DFT results

* monoclinic La2Cl5 (P2_1/m): r²SCAN+rVV10 root-mean-square displacement of La along one axis at 298 K 0.101 Å, root-mean-square displacement of Cl along one axis at 298 K 0.119 Å
* otavite (cadmium carbonate): r²SCAN root-mean-square displacement of Cd along one axis at 0 K 0.039 Å, root-mean-square displacement of C along one axis at 0 K 0.052 Å, root-mean-square displacement of O along one axis at 0 K 0.062 Å
* IrSb3 (Im-3): r²SCAN dω/dP of the highest-frequency phonon 3.9 cm-1/GPa, mode Grüneisen parameter γ(ω_max) 2.03, minimum phonon Gruneisen parameter with a low-frequency cutoff of 50 cm-1 -0.1, bulk modulus B 108 GPa; vs lab value: bulk modulus 105 GPa (skutterudite, powder, 298 K, Birch fit below 10 GPa, B0' fixed at 6, high-pressure XRD)
* LiSrPO4 (P61): r²SCAN powder SHG coefficient 0.40 pm/V, maximum second-order NLO coefficient d for co-polarized fundamental and SH waves 0.94 pm/V, Miller's delta 0.095 pm/V